Simulation summary

- Hg4S2SeTe (P3m1), P3m1 order with 10% unlike pairs: r²SCAN+D3(BJ) (remark: doubtful: it includes the strain energy of another functional's geometry) E − E(P3m1 order, 40% unlike pairs) -0.879 meV atom⁻¹
- MgCdZn2O4 (P3m1), P3m1 order with 10% unlike pairs: PBEsol E − E(P3m1 order, 40% unlike pairs) 3.578 meV atom⁻¹
- Cd4S2SeTe (P3m1), P3m1 order with 20% unlike pairs: r²SCAN+D3(BJ) (remark: doubtful: it includes the strain energy of another functional's geometry) E − E(P3m1 order, 40% unlike pairs) -1.747 meV atom⁻¹
- TaNbMo2C2 (P3m1), P3m1 order with 10% unlike pairs: AM05 (remark: doubtful: it includes the strain energy of another functional's geometry) E − E(P3m1 order, 40% unlike pairs) 18.44 meV atom⁻¹
- Mg2CdZnO4 (P3m1), P3m1 order with 30% unlike pairs: LDA+U (remark: doubtful: it includes the strain energy of another functional's geometry) E − E(P3m1 order, 40% unlike pairs) 0.686 meV atom⁻¹
- Sc2InGaN4 (P3m1), P3m1 order with 20% unlike pairs: PET-OMat-S (machine-learned potential) E − E(P3m1 order, 40% unlike pairs) -3.689 meV atom⁻¹
- Sn2S2SeTe (P3m1), P3m1 order with 20% unlike pairs: PET-OMAD-S (machine-learned potential) (remark: doubtful: it includes the strain energy of another functional's geometry) E − E(P3m1 order, 40% unlike pairs) -4.090 meV atom⁻¹
- Ga2InAlP4 (P3m1), P3m1 order with 10% unlike pairs: GFN1-xTB (tight binding) E − E(P3m1 order, 40% unlike pairs) -0.427 meV atom⁻¹